At the PET-OMat-S (machine-learned potential) level, Mg4NiRh [Cmmm] (-3% biaxial strain in the (010) plane) (remark: without LO-TO splitting) shows a highest phonon wavenumber at q = 0 (without LO–TO splitting) of 328 cm^-1.
At the DFT (LDA) level, YCuOTe [P4/nmm] shows a calculated bandgap energy of 1.29 eV.